Computed values

Calculations on LiSrAs (space group Pnma) with r2SCAN+rVV10 yield a ΔE<sub>f</sub> of -1.22 eV per atom.
Calculations on Pt3Si (space group I4/mcm) with DFT (r2SCAN) yield a ΔE<sub>f</sub> of -0.49 eV per atom. In experiments on Pt3Si (phase not stated), the formation enthalpy is -211 kJ/mol (298 K).